{"compound": "Si3N4", "system": "struck Si lattice atom, β-Si3N4 type, single 35.7 eV recoil event from a site 4-fold coordinated by N, 182-atom simulation cell at 0 K, initial velocity along [0.23 0.03 -0.26 1], 60° from head-on with a bonded atom, N lying 3.4 Å along the initial line of flight and 1.2 Å off it", "method": "r²SCAN molecular dynamics", "excess potential energy over the defect-free crystal at t = 3.59 fs [eV]": 3.45, "excess potential energy over the defect-free crystal at t = 5.05 fs [eV]": 5.25, "excess potential energy over the defect-free crystal at t = 7.32 fs [eV]": 7.31, "excess potential energy over the defect-free crystal at t = 11.34 fs [eV]": 10.43, "excess potential energy over the defect-free crystal at t = 16.62 fs [eV]": 14.72, "excess potential energy over the defect-free crystal at t = 25.37 fs [eV]": 21.28}